HSE06 with spin–orbit coupling run on interface of InxGa1−xN (x = 0.25) with In0.0625Al0.3125Ga0.625N grown on Al0.0625Ga0.9375N(10−10) finished: electron barrier from the first layer into the second layer = 0.767 eV, calculated bandgap of the first layer = 2.44 eV, calculated bandgap of the second layer = 3.47 eV
r2SCAN run on L12 HfAl3 (Pm-3m) finished: V/N = 16.8 Å^3/atom
r2SCAN+rVV10 run on film of LaRh2 (111) on YRh2 (111) finished: interface separation energy = 3.99 J/m², shortest interatomic distance across the interface = 2.67 angstrom, Φ(film) − Φ(substrate) = 0.624 eV
r2SCAN run on InPO4 (P6_222) finished: misfit strain for the best symmetry-preserving match to Si(111) = 19.3 %, minimum matching area on Si(111) within 2% lattice mismatch = 244 Å², misfit strain ε on Si(111) (optimal simple match with symmetry preserved) = 21.0 %, epitaxial strain on Si(111) (best simple match) = 21.0 %
r2SCAN+rVV10 run on film of TaB2 (10-11) on hexagonal CdSe (10-10), lattice match 3 finished: shortest interatomic distance across the interface = 2.10 angstrom, potential step due to the interface dipole = -0.184 eV
r2SCAN+rVV10 run on P63/mmc ScTe(10-10) on P-3m1 CaMg2Bi2(0001) finished: shortest interatomic distance across the interface = 2.74 angstrom, potential step due to the interface dipole = 0.191 eV
r2SCAN+rVV10 run on film of hexagonal C (0001) on AlN (10-10) (remark: this method failed a lab check: work of separation) finished: interface separation energy = 0.408 J/m²
r2SCAN+rVV10 run on C2/m HgCdO2(11-1) on I-42d CuGaSe2(110) finished: interface separation energy = 0.714 J/m², shortest interatomic distance across the interface = 1.91 angstrom, potential step due to the interface dipole = -0.500 eV
r2SCAN+rVV10 with HSE06 band edges run on 1L-InOBr/1L-MgAl2Se4 finished: electron barrier from the bottom layer into the top layer = -1.07 eV
r2SCAN+rVV10 with HSE06 band edges run on Pmc21 InGaN2(010) [wurtzite (10-10)] on Cm AlGa3N4(010) [wurtzite (11-20)] finished: hole barrier from the film into the substrate = 0.358 eV, electron barrier from the substrate into the film = -1.78 eV
r2SCAN+rVV10 run on film of BiTi8O7 (010) on NiB (110) finished: interface separation energy = 2.72 J/m², shortest interatomic distance across the interface = 2.62 angstrom, Φ(film) − Φ(substrate) = -1.68 eV
r2SCAN+rVV10 run on film of Nb5Si3 (110) on bcc W (110) finished: interface separation energy = 5.07 J/m², shortest interatomic distance across the interface = 2.57 angstrom, Φ(film) − Φ(substrate) = -0.949 eV
r2SCAN+rVV10 run on Fm-3m Cu(110) on P3121 GaPO4(10-12), fit 3 (remark: this method failed a lab check: work of separation) finished: interface separation energy = 1.57 J/m²
r2SCAN+rVV10 run on film of Nb (110) on La2O2Te (103) (remark: this method failed a lab check: work of separation) finished: interface separation energy = 1.60 J/m²
r2SCAN+rVV10 run on film of tetragonal MoO2 (100) on Cu2MgSiS4 (010) finished: shortest interatomic distance across the interface = 2.02 angstrom, potential step due to the interface dipole = 0.640 eV
r2SCAN+rVV10 with HSE06 band edges run on Sb2S3 (100) grown on Cs2O (0001) finished: hole barrier from the film into the substrate = -1.31 eV, electron barrier from the substrate into the film = -1.79 eV
r2SCAN+rVV10 run on film of Al (100) on HfSiO4 (101), lattice match 3 finished: shortest interatomic distance across the interface = 1.79 angstrom, potential step due to the interface dipole = 1.37 eV
r2SCAN+rVV10 run on film of Mo2C (010) on InS (010) (remark: this method failed a lab check: work of separation) finished: interface separation energy = 2.80 J/m²
r2SCAN+rVV10 with HSE06 band edges run on KBiS2 (11-20) grown on GaF3 (10-14) finished: hole barrier from the film into the substrate = 5.01 eV, electron barrier from the substrate into the film = -1.06 eV
r2SCAN+rVV10 run on Fm-3m Ir2P(100) on I4/mmm Sr3Ti2O7(001) finished: shortest interatomic distance across the interface = 1.63 angstrom, potential step due to the interface dipole = 3.52 eV
r2SCAN run on VRh2 (Pnma) finished: calculated band-gap energy = 0.00 eV
r2SCAN+rVV10 run on film of Al (100) on ScF3 (100) (remark: this method failed a lab check: work of separation) finished: interface separation energy = 0.616 J/m²
r2SCAN+rVV10 run on Pa-3 SrN2O6(110) on F-43m AlP(110), fit 2 finished: interface separation energy = 0.581 J/m², shortest interatomic distance across the interface = 1.93 angstrom, potential step due to the interface dipole = -1.43 eV
r2SCAN+rVV10 run on film of Ta5Ge3 (110) on GaF3 (01-12) (remark: this method failed a lab check: work of separation) finished: interface separation energy = 1.69 J/m²